Within r2SCAN meta-GGA, NbRh₅Zr₆ [Immm, orthorhombic] is found to have an ε_2 at 0.5 eV excluding the intraband (Drude) term of 92, an ε_2 at 0.75 eV excluding the intraband (Drude) term of 62, an ε_2 at 1 eV excluding the intraband (Drude) term of 47, an ε_2 at 1.25 eV excluding the intraband (Drude) term of 41, an ε_2 at 1.5 eV excluding the intraband (Drude) term of 33 and an ε_2 at 2 eV excluding the intraband (Drude) term of 22.